First-principles data

compound  symmetry  system  method  remark  result
alpha-PbO  P4/nmm  -0.5% biaxial strain in the (001) plane  LDA  -  E(ε) − E(0) 0.416 meV atom⁻¹; half-trace of the in-plane stress tensor (compression negative) -0.721 GPa
In2MgSe4  -  ultrathin sheet  GGA-PBEsol  -  theoretical smallest direct gap 0.752 eV
Al2BiLaO6  I-42m  -  GGA-PBEsol  -  volume per atom 10.7 Å^3/atom
rutile SnO2  P42/mnm  +3% uniaxial strain along [001]  GGA-PBEsol  -  E(ε) − E(0) 9.468 meV atom⁻¹; uniaxial stress (+ tensile, − compressive) 8.206 GPa
Ru2CaSrO6  Amm2  -3% uniaxial strain along [010]  GGA-PBEsol  -  a-axis length 7.336 Å; b-axis length 3.085 Å; lattice parameter c 9.929 Å; volumetric mass density 6.293 g/cm3; ⟨dNN⟩ 2.061 Å; shortest O nearest-neighbour distance 1.939 Å
BaSc2ZrO6  I-42m  -  GGA-PBEsol  -  volume per atom 12.8 Å^3/atom
wurtzite GaN  P63mc  +2.4% biaxial strain in the (0001) plane  GGA-PBE  -  E(ε) − E(0) 15.74 meV atom⁻¹; half-trace of the in-plane stress tensor (compression negative) 8.675 GPa
Ga2SeS  -  ultrathin sheet  PBE+D3  doubtful  VBM depth below vacuum 6.15 eV
Ir4GeSi3  Pm  -  GGA-PBEsol  -  electronic density of states near the Fermi level (within about 0.2 eV) 0.494 states/eV per atom
GaIn2PAs2  Imm2  -  GGA-PBEsol  -  volume per atom 25.3 Å^3/atom
Ga2InScO6  R3  R3 order with 50% unlike pairs  GGA-PBEsol  -  volume per atom 10.9 Å^3/atom
HfZrTi2O8  P-4m2  -  MACE-MPA-0 (machine-learned potential)  -  formation energy -3.39 eV atom⁻¹